DFT results

At the r2SCAN+rVV10 level, the reaction NH3(g) → NH2* + H* (dissociative adsorption) at two neighbouring top atoms (bare Si and bare Si) on Si(111) with H termination away from the reaction site (1.15 nm² cell) shows a N-Si bond length of the newly formed bond in the product of 1.73 Å and a H-Si bond length of the newly formed bond in the product of 1.50 Å.